The C–C complex (C_i–C_Si) in 4H-silicon carbide (4H polytype, charge -1, Cs symmetry) was studied in RPBE at r²SCAN's lattice, where its bond length C-C (the shortest at the defect) equals 1.435 Å.